First-principles data

According to DFT (PBE), cubic double perovskite Ba2YTaO6 (+2% [110] uniaxial strain) has an E_strain of 3.318 meV atom⁻¹ and a σ_uniaxial (tensile > 0) of 3.599 GPa.
At the PBEsol+D3(BJ) level, zinc-blende InAs in F-43m (+1.2% biaxial strain in the (111) plane) shows an E_strain of 2.841 meV atom⁻¹ and an avg. in-plane stress (+ = tension) of 1.368 GPa.
At the MACE-MPA-0 (machine-learned potential) level, Tl3ClBr2 in P-6m2 (+2.25% shear strain between [0001] and [1-100]) shows an E_strain of 0.539 meV atom⁻¹ and a shear stress τ of 0.202 GPa.
According to DFT (PBE), a 2D sheet of Sb2SSeTe (isotropic in-plane strain of +4.5%) has an E_strain of 28.97 meV atom⁻¹ and an avg. in-plane σ_2D (tension > 0) of 3.268 N/m.
At the SevenNet-0 (machine-learned potential) level, tetragonal PtPd2 in I4/mmm (+1% [100] uniaxial strain) shows an E_strain of 0.678 meV atom⁻¹ and a σ_uniaxial (tensile > 0) of 1.352 GPa.
According to MACE-MPA-0+D3(BJ) (machine-learned potential), NbS2Cl2 in C2/m (-0.8% uniaxial strain along [100]) has an E_strain of 0.369 meV atom⁻¹ and a σ_uniaxial (tensile > 0) of -0.679 GPa.
According to PET-OMat-S (machine-learned potential), tetragonal MnCr2O4 in I41md ((100) in-plane biaxial strain of -1.5%) (remark: doubtful) has an E_strain of 4.161 meV atom⁻¹ and an avg. in-plane stress (+ = tension) of -3.948 GPa.
According to PBE+D3(BJ), trigonal H2CdO2 in P-3m1 ((0001) in-plane biaxial strain of -2.4%) has an E_strain of 5.715 meV atom⁻¹ and an avg. in-plane stress (+ = tension) of -3.601 GPa.